Computed values

Task: estimate the r²SCAN with semicore states result for a Ga atom (bonded to 4 O at 1.79 to 1.89 Å) in amorphous InGaZnO$_{4}$ with a low mass density of 5.24 g cm⁻³ (sample 4, generated by quenching, no defect introduced) (remark: such values missed their lab check; a learned potential made the glass).
Answer: quadrupole coupling C_Q of ⁷¹Ga 16.9 MHz